DFT results

Within DD-PBE0, an H at an O vacancy site in amorphous Ga Zn oxide with Ga and Zn in the atomic ratio 1:1 (24 potential electron traps sampled, Fermi level at the conduction band bottom) (remark: a learned potential made the glass; not checked against measurements) is found to have a share of sites whose stable charge is -1 of 92 % and a share of sites whose stable charge is +1 of 8 %. Within PBE0-D3(BJ)/SMD//B3LYP-D4, the aqueous cleavage of the Ge-H bond of Ge(SiH3)2(OH)-H (a cluster model of SiGe) by F⁻ (3 further explicit waters, etchant at 1 mol/L, associative path) (remark: this method missed its lab check) is found to have a Gibbs energy of the reactant complex relative to the separated reactants (25 °C) of 23.0 kJ/mol, a Gibbs energy of the intermediate relative to the separated reactants (adduct, 25 °C) of 49.5 kJ/mol, a Gibbs energy of the second transition state relative to the separated reactants (Ge-H breaks and 2 H transfers, 25 °C) of 137.5 kJ/mol and a Gibbs energy of the product complex relative to the separated reactants (25 °C) of 43.1 kJ/mol. CpH adsorbed on bare Rh(111) (non-dissociative adsorption, θ = 1.01 nm⁻²) was studied in rev-vdW-DF2 (remark: the same calculation in r2SCAN+rVV10 missed its lab check), where its adsorption energy (negative if bound) equals -2.30 eV. single Co atom on freestanding 1T-PtSe2 monolayer with two Se vacancies at nearest sites on opposite faces was studied in rev-vdW-DF2 on r2SCAN+rVV10 geometries (remark: the same calculation in r2SCAN+rVV10 missed its lab check), where its binding energy (at its deepest site, against the free atom, positive if bound) equals 4.19 eV, its energy relative to the free atom (at the transition state for passing through) equals -3.40 eV, its energy relative to an adatom on the pristine sheet (at its deepest site) equals -1.88 eV and its energy relative to an adatom on the pristine sheet (at the transition state for passing through) equals -1.08 eV. the gas-phase ion-pair formation e⁻ + ZnCl(dmae) → ZnCl⁻ + dmae⁺ (rearranged) + e⁻ (dmae: 2-dimethylaminoethoxo) was studied in r2SCAN-D4//ωB97X-D3(BJ) (remark: not checked against measurements), where its thermochemical threshold energy at 0 K equals 7.08 eV. Within DFT (PBEsol), Zn-substituted wurtzite BeO (41.7% cation-site substitution) (σ = 0, single SQS configuration, Be28Zn20O48) (remark: not checked against measurements) is found to have an electromechanical coupling kt² of 2.5 %. Within r2SCAN+rVV10 with HSE06 band edges, Si at an interstitial site (Si(i)) in ZnTe in F-43m (remark: a lower state may be missing; spin-orbit coupling matters here, and is left out) is found to have a transition level above valence band (+2/0) of 1.15 eV and a transition level below conduction band (+2/0) of 1.17 eV. An O atom (bonded to 4 In at 2.10 to 2.24 Å) in non-crystalline In-Ga oxide of metal composition In:Ga = 3:1 (defect-free, melt-quenched sample 4) was studied in HSE06 on r2SCAN geometries (remark: such values missed their lab check; a learned potential made the glass), where its quadrupole coupling C_Q of ¹⁷O equals -2.12 MHz. a free-standing (100) film of 6 cation layers cut from antipolar orthorhombic (Pbca) Hf0.5Zr0.5O2 (indexed on a 10.0 × 5.2 × 5.1 Å cell, Hf and Zr in alternate planes, bare) was studied in r2SCAN+rVV10 (remark: this method missed its lab check), where its change from the bulk in the spacing between cation layers 1 and 2 (counted from the surface, mean of both faces) equals -2.2 %, its change from the bulk in the spacing between cation layers 2 and 3 (counted from the surface, mean of both faces) equals 0.2 % and its change from the bulk in the spacing between cation layers 3 and 4 (counted from the surface, mean of both faces) equals -0.2 %. Br adatom on the Mo(110) surface with an initial Br areal density of 5.3 nm⁻² (periodic surface cell of 1.12 square nanometres) was studied in rev-vdW-DF2 (remark: the layer rearranges into a higher form than its reference, and a lower one may exist), where its net Bader charge on the adsorbate equals -0.48 e, its work function change on adsorption equals -0.05 eV and its highest harmonic wavenumber of the adsorbate equals 160 cm-1. an O vacancy near the interface of SiO2 on Si(001) under 1.5% biaxial tension (0.3 Å into Si from interface 1, 2-fold Si-coordinated site) was studied in TASK (remark: one site in one model; shallow levels aren't counted), where its stable charge across the gap of Si equals 0.00 e. Within HSE06-D3(BJ)//r2SCAN+rVV10, HfCl4 adsorbed on a full inhibitor layer of acetylacetone (enol) (bound by Hacac + OH* → C5H7O2* + H2O; 4.1 per nm²) on amorphous MoO3 with 4.1 OH/nm² (model of the native oxide on Mo) (1.46 nm² periodic slab model) (remark: not checked against measurements; one patch of a glass that a learned potential made; the inhibitor has turned some surface atoms into loose molecules, and may etch) is found to have a molecular adsorption energy (negative if bound) of -1.45 eV. nitrogen-doped t-HfO2 (P42/nmc), anion-site dopant fraction 3.12%, compensating oxygen-vacancy fraction 1.56% of O sites (epitaxially matched to polar-phase (111) at +2% in-plane biaxial strain, oriented to minimize its own energy, Hf32O61N2 cell) was studied in DFT (LDA) (remark: the same calculation in r2SCAN+rVV10 missed its lab check; the tetragonal cell is distorted, and is tetragonal only on average), where its mean static permittivity (at fixed strain) equals 26.8, its static permittivity normal to the film (at fixed strain, with its fourfold axis at about 55° to the film's normal) equals 24.6, its lowest principal static permittivity (at fixed strain) equals 20.7, its middle principal static permittivity (at fixed strain) equals 28.7 and its highest principal static permittivity (at fixed strain) equals 31.0. the reaction cyclo[CH2CH2CH2CHCHCH]* → chd* + H* on N/Ti-terminated TiN(100) (chd: 1,3-cyclohexadiene) was studied in optB88-vdW//rev-vdW-DF2 (remark: not checked against measurements), where its reaction energy (each species adsorbed separately) equals 1.05 eV. A Si atom (in H7NSi3; bonded to 2 H and N, and to Co of the surface; one of 2 alike) of reacted trisilylamine (split into H7NSi3 (on Co and Si), H (on Co) and H (on Co and Si)) on bare CoSi2(111) slab whose topmost trilayer is Si–Co–Si (surface concentration Γ = 0.91 nm⁻²) was studied in r2SCAN on r2SCAN+rVV10 geometries (remark: other products may be lower), where its Bader charge of Si (ground state) equals 2.03 e, its Bader charge of Si (with the core hole, counting its charge) equals 1.24 e and its adsorbate's gain of Bader electrons with the core hole (which overstates the charge transfer) equals 1.03. An Al atom (bonded to 3 N of the surface) of reacted AlCl3 (split into Al (on N) and 3 × Cl (on Si)) on bare (0001) β-Si3N4 (surface concentration Γ = 0.67 nm⁻²) was studied in PBEsol ΔSCF on r2SCAN+rVV10 geometries (remark: not checked against measurements; the surface is metastable, as it has a lower form; other products may be lower), where its core-level Al 2p3/2 binding-energy shift (relative to Al bonded to 3 Cl in gaseous AlCl3) equals -1.93 eV. Within DFT (r2SCAN), an In vacancy with added H near the interface of amorphous HfO2 on amorphous In2O3 (3.0 Å into the amorphous In2O3 from interface 1) (remark: one site in one model; a metastable level in HSE06; the glass itself may hold the carrier; includes a wider rearrangement of the stack; a broken-symmetry spin state; its depth differs with its charge; the same calculation in HSE06 missed its lab check) is found to have a transition level above valence band of amorphous In2O3 (+4/+3) of 0.12 eV and a transition level above valence band of amorphous In2O3 (+3/+2) of 0.29 eV. Within r2SCAN+rVV10, the etch step (*Ge)SiH3 → *GeH + SiH2(g) (SiH2 leaving; once the site has reacted with 2 H2) on hydrogen-passivated Si0.5Ge0.5(100)-2×1 surface with a single H bonded to every dimer atom (Si center with initial d(Si–H) = 1.48, 1.48, 1.49 Å and d(Si–Ge) = 2.39 Å, breaking both the 1.48 and 2.39 Å bonds, cell area 1.22 nm²) (remark: may include the relief of strain in an etched pit; one random arrangement of the alloy) is found to have a change in the cell's outward dipole (after the step, with any gaseous product gone, from the surface before the step) of 0.02 e Å. Within r2SCAN+rVV10//rev-vdW-DF2, the elementary step CHNH* + * → CNH* + H* on NiSi2(111) with Si termination (remark: not checked against measurements) is found to have a reaction energy (each species adsorbed separately) of 0.65 eV. The reaction Si-H + HF → Si-F + H2 of one molecule with one Si-H bond in amorphous SiC:H with a hydrogen content of 42 at.% (simulation cell Si40C44H60) (one representative scissile bond of 1.49 Å, first coordination shells: 2 H and 2 C around the attacked Si, 1 Si around the leaving H) was studied in r2SCAN+rVV10 (remark: the glass is a bond-switching model), where its zero-point correction to the energy of the molecule beside the bond before it reacts (relative to the free gas and the empty glass) equals 0.06 eV, its zero-point correction to the transition-state energy (relative to the free gas and the empty glass) equals -0.02 eV and its zero-point correction to the reaction energy (from the free gas and the empty glass, with the by-product removed to the gas) equals -0.14 eV. Within r2SCAN+rVV10, wurtzite AlN ((0001) film at -3% biaxial strain, single domain) (remark: not checked against measurements) is found to have an elastic constant C11 of 469 GPa, an elastic constant C12 of 189 GPa, an elastic constant C13 of 112 GPa, an elastic constant C33 of 475 GPa and an elastic constant C44 of 109 GPa. Within hybrid DFT (HSE06), the vacancy-Ge pair (Va(Al)–Ge(Al)) in corundum (Al2O3) (charge +1, spin 3/2, about C3 symmetry, nucleus: Al with 6 O at 1.85 to 1.97 Å, 4.0 Å from the atom with the most spin, mean of 3 alike) (remark: a state with opposed spins is lower; the ground state is unsure; the isotropic part lacks core polarization) is found to have a principal ²⁷Al hyperfine value (smallest in size) of 0.70 MHz, a principal ²⁷Al hyperfine value (middle in size) of 0.81 MHz and a principal ²⁷Al hyperfine value (largest in size) of 2.75 MHz. An O atom (bonded to 2 In and 2 Zn; 3.00 Å from the defect) at an O vacancy (charge 0; the missing O was bonded to 4 Zn; nearest metals Zn at 1.7 Å, Zn at 1.8 Å, Zn at 2.0 Å, Zn at 2.1 Å and Zn at 2.8 Å) in amorphous In-Ga-Zn oxide (In:Ga:Zn = 1:1:4) was studied in HSE06 on r2SCAN geometries (remark: such values missed their lab check; a learned potential made the glass), where its quadrupole coupling C_Q of ¹⁷O equals 3.27 MHz. Within transition-state theory on rev-vdW-DF2//r2SCAN+rVV10, the reaction BuNH2 → C4H10N* + H* (by C-H scission; BuNH2 = butylamine) on bare Ru(0001) surface (1.01 nm² surface unit cell, gas-phase pressure of 10 Pa) (remark: this method missed its lab check on sticking probabilities) is found to have a Arrhenius activation energy of the reaction from the adsorbed state (250 °C) of 0.47 eV, a log10 of the rate constant of the reaction from the adsorbed state in s⁻¹ (250 °C) of 8.2, a log10 of the reverse rate constant in s⁻¹ (250 °C) of 6.0 and a log10 of the reaction probability per collision (250 °C) of 0.0. Within hybrid DFT (HSE06), a Co substitutional on Ge (Co(Ge)) in rutile GeO2 (most favourable atomic arrangement for each defect charge) (remark: the supercell may bias an open shell's anisotropy; not checked against measurements) is found to have a transition level above the valence band top at a hydrostatic volume change of -1.5% (0/-1) of 1.201 eV, a transition level above the valence band top at a hydrostatic volume change of +1.5% (0/-1) of 1.107 eV, a transition level above the valence band top at -2% biaxial strain in the (001) plane (0/-1) of 1.270 eV, a transition level above the valence band top at +2% biaxial strain in the (001) plane (0/-1) of 1.058 eV, a transition level above the valence band top at -1% strain under uniaxial stress along [100] (0/-1) of 1.176 eV and a transition level above the valence band top at +1% strain under uniaxial stress along [100] (0/-1) of 1.146 eV. the (110) surface of monoclinic (P21/c) HfO2 (with water at a chemical potential of -1.5 eV from a free molecule's energy at 0 K, lowest termination found) was studied in r2SCAN+rVV10 (remark: not checked against measurements), where its water coverage equals 5.3 H2O per nm². Within rev-vdW-DF2//r2SCAN+rVV10, the reaction O-H* + Mo(C6H6)2 → O-Mo(C6H6)(C6H6·H)* at a full inhibitor layer of (dimethylamino)trimethylsilane (bound by SiMe3(NMe2) + H* → SiC3H9* + C2H7N; 2.8 per nm²), less one molecule per cell, on a-SiO2 (4.1 OH/nm²) (1.45 nm² periodic slab model) (remark: not checked against measurements; a structure isn't fully relaxed; one patch of a glass that a learned potential made; the slab has a lower form) is found to have a transition-state energy (relative to the separated reactants) of 1.58 eV, a shift of the transition-state energy by the inhibitor (inhibited less uninhibited surface, each at its best site) of 1.56 eV and a reaction energy (from the separated reactants to the adsorbed products) of 0.16 eV. An O atom (bonded to 2 In and 2 Zn; 3.36 Å from the defect) at an O vacancy holding one H (charge +1; as H on metal; the missing O was bonded to 1 In, 1 Ga and 1 Zn; nearest metals Ga at 1.6 Å, Zn at 2.1 Å, In at 2.5 Å, Zn at 3.0 Å and In at 3.6 Å) in InGaZnO4 in a low-density amorphous state at 5.24 g/cm³ was studied in DFT (r2SCAN) (remark: such values missed their lab check; a learned potential made the glass), where its quadrupole coupling C_Q of ¹⁷O equals -3.34 MHz and its field-gradient asymmetry η equals 0.78. Within DD-r2SCAN, a vacancy of B in BN in F-43m (in its lowest form at each charge) (remark: not checked against measurements) is found to have a lowest principal value of the elastic dipole (positive if it expands the crystal) (charge -1, Fermi level at the valence band top) of 1.4 eV, a middle principal value of the elastic dipole (positive if it expands the crystal) (charge -1, Fermi level at the valence band top) of 1.9 eV and a highest principal value of the elastic dipole (positive if it expands the crystal) (charge -1, Fermi level at the valence band top) of 10.0 eV. Within DFT (r2SCAN), a Zn atom (neighbours O at 1.86, 1.93 and 1.96 Å; nearest metal Ga at 2.52 Å; 2.68 Å from the defect) at an O vacancy holding one H (charge 0; as H on metal; the missing O was bonded to 1 Ga and 3 Zn; nearest metals Ga at 1.7 Å, Zn at 2.2 Å, Zn at 2.3 Å, Zn at 2.7 Å and Zn at 3.3 Å) in amorphous Ga-Zn oxide (Ga:Zn = 1:5) (remark: a learned potential made the glass; it may ionize in a larger cell; this form is never the stable one in HSE06) is found to have a net s spin on the atom (in its PAW sphere) of 0.028 electrons, a net p spin on the atom (in its PAW sphere) of 0.051 electrons and a net d spin on the atom (in its PAW sphere) of 0.027 electrons. Within scalar-relativistic CCSD(T), the isolated neutral H–O diatomic system (lowest electronic state found, classical scattering, repulsive part of the potential, vs. center-of-mass energy) (remark: not checked against measurements) is found to have a momentum-transfer cross section (at 100 eV) of 0.374 Å², a momentum-transfer cross section (at 300 eV) of 0.151 Å² and a momentum-transfer cross section (at 1000 eV) of 0.0382 Å². SiH(NMe2)3 adsorbed on bare Cu(111) (non-dissociative adsorption, θ = 1.14 nm⁻²) was studied in r2SCAN+rVV10 (remark: this method missed its lab check), where its adsorption energy (negative if bound) equals -1.17 eV.